When TaW2N3 [P-6m2] (-2% equibiaxial strain in (0001)) is calculated with PET-OMAD-S (machine-learned potential), the V/N is 10.0 Å³/atom.